DFT results

With PBEsol on r2SCAN+rVV10 geometries, we obtain for a free-standing (-111) film of 6 cation layers cut from monoclinic (P21/c) Hf0.5Zr0.5O2 (Hf and Zr in alternate planes, bare, doped with 1 Be for Hf and 1 O vacancy per 44 Å² cell, dopants in the second cation layer) (remark: not checked against measurements; includes a move of the O vacancy to the surface) a Be solution energy with wurtzite BeO as the Be source and monoclinic HfO2 as the sink of 2.401 eV per Be and a vacuum-level offset of the doped film minus that of the undoped film (dopant-side face relative to the opposite face) of -0.24 eV.